| Compound | Symmetry | Theory | Result |
|---|---|---|---|
| Ba-Ca-Y-Pt compound BaCa2YPt | P4/mmm | r2SCAN | NN Y–Pt separation 2.74 Å; NN Ca–Pt separation 2.91 Å; NN Ba–Ca separation 4.00 Å |
| Hf-Rh-Al compound HfRhAl | P-62m | r2SCAN | NN Rh–Al separation 2.52 Å; NN Hf–Rh separation 2.76 Å |
| Pd9Al2Sb (palladium aluminum antimonide) | P4/mmm | r2SCAN | NN Pd–Al separation 2.71 Å; first-neighbor distance r(Pd–Pd) 2.73 Å; NN Pd–Sb separation 2.78 Å |
| Ra2LuMoO6 (radium lutetium molybdenum oxide) | Immm | r2SCAN+U | NN Mo–O separation 1.98 Å; NN Lu–O separation 2.21 Å; NN Ra–O separation 2.96 Å |
| Pt2Te3 | R-3c | r2SCAN+rVV10 | NN Pt–Te separation 2.70 Å |
| CsCu3Zn2Ti2O10Cl | P-3m1 | r2SCAN | NN Ti–O separation 1.73 Å; NN Cu–O separation 1.84 Å; NN Zn–O separation 1.89 Å; NN Cu–Cl separation 3.18 Å; NN Cs–O separation 3.67 Å |
| Sr-Au-Al compound Sr2Au2Al | C2/c | r2SCAN | NN Au–Al separation 2.65 Å; NN Sr–Au separation 3.25 Å |
| C16H18O2 | Fdd2 | r2SCAN+rVV10 | NN C–H separation 1.08 Å; NN C–O separation 1.35 Å; first-neighbor distance r(C–C) 1.39 Å |
| Zr-Al compound Zr3Al | Pm-3m | r2SCAN | NN Zr–Al separation 3.09 Å; first-neighbor distance r(Zr–Zr) 3.09 Å |
| BaLaB12 (barium lanthanum boride) | Fm-3m | r2SCAN | first-neighbor distance r(B–B) 1.70 Å; NN Ba–B separation 3.09 Å; NN La–B separation 3.09 Å |
| Na2PdBr5 (sodium palladium bromide) | Cmcm | r2SCAN+rVV10 | NN Pd–Br separation 2.45 Å; NN Na–Br separation 2.81 Å |
| Sr-Zn-In compound SrZn3In9 | C2/m | r2SCAN | NN Zn–In separation 2.79 Å; first-neighbor distance r(Zn–Zn) 2.79 Å; NN Sr–In separation 3.64 Å |
| Ba-Pd-Au compound Ba4Pd3Au | Pmm2 | r2SCAN | NN Pd–Au separation 2.92 Å; first-neighbor distance r(Pd–Pd) 2.94 Å; NN Ba–Pd separation 3.28 Å |
| Mo-Fe-Ir compound Mo3Fe8Ir | P3m1 | r2SCAN | first-neighbor distance r(Fe–Fe) 2.36 Å; NN Fe–Ir separation 2.75 Å; NN Mo–Fe separation 2.77 Å |
| Cu4GeP8 | I41/a | r2SCAN | first-neighbor distance r(P–P) 2.18 Å; NN Cu–P separation 2.27 Å; NN Ge–P separation 2.32 Å |
| Sc-Mg-Cu-Au compound ScMgCuAu | F-43m | r2SCAN | NN Mg–Cu separation 2.82 Å; NN Sc–Au separation 2.82 Å; NN Sc–Cu separation 2.82 Å |
| C9H3Cl3N4O5 | P21 | r2SCAN+rVV10 | NN C–H separation 1.08 Å; NN O–N separation 1.22 Å; NN C–N separation 1.29 Å; NN C–O separation 1.33 Å; first-neighbor distance r(C–C) 1.38 Å; NN C–Cl separation 1.76 Å |
| La3Pd4Zn7 | C2/m | r2SCAN | NN Pd–Zn separation 2.56 Å; first-neighbor distance r(Zn–Zn) 2.60 Å; NN La–Pd separation 2.93 Å |
| prilocaine | P-1 | r2SCAN+rVV10 | NN H–N separation 1.03 Å; NN C–H separation 1.08 Å; NN C–O separation 1.24 Å; NN C–N separation 1.35 Å; first-neighbor distance r(C–C) 1.38 Å |
| La-Y-In compound LaY2In | Immm | r2SCAN | NN Y–In separation 3.20 Å; NN La–In separation 3.43 Å |
| trigonal dysprosium trihydride | - | r2SCAN | first-neighbor distance r(H–H) 2.12 Å; NN Dy–H separation 2.13 Å |
| Sr-Ir-Zn compound SrIr3Zn2 | P6/mmm | r2SCAN | NN Ir–Zn separation 2.57 Å; NN Sr–Zn separation 3.15 Å |
| RbIn2TiBr6 (rubidium indium titanium bromide) | P-1 | r2SCAN+U+rVV10 | NN Ti–Br separation 2.55 Å; NN In–Br separation 3.07 Å; NN Rb–Br separation 3.33 Å |
| Ti3SiO | Cmcm | r2SCAN | NN Ti–O separation 2.05 Å; NN Ti–Si separation 2.53 Å |